Compound & Space group & Functional & Remark & Compression modulus [GPa] \\
\hline
tetragonal Nb2Co2Cu & #127 & PBEsol & - & 210 \\
monoclinic MgZnCd3STe4 & #9 & PET-MAD-S 1.6 (machine-learned potential) & - & 42 \\
tetragonal Mg2Y4MnCrB2 & #139 & PBEsol & - & 68 \\
Y3NbRu4 & P4/mmm & PBEsol & - & 150 \\
Ag2PbMnCl6 & R-3 & PBEsol & - & 33 \\
AgAuTe & C2/m & r2SCAN & doubtful: it relaxed to a cell whose proportions differ from the given one's by over 8% & 31 \\
Ca3GeN3 & R-3 & PET-OMAD-S (machine-learned potential) & - & 92 \\
Nb3VMo2Si2 & Pmm2 & PET-OMat-S (machine-learned potential) & - & 190 \\
Cu2InAlSe4 & I-42m & PET-OMat-S (machine-learned potential) & - & 59 \\
tetragonal Hf2Ni2AlSb & #122 & PBEsol & - & 141 \\
rhombohedral Sc5Al3N8 & #166 & MACE-MPA-0 (machine-learned potential) & - & 217 \\
monoclinic Sr3Pt4Ge2 & #12 & PBEsol & - & 70 \\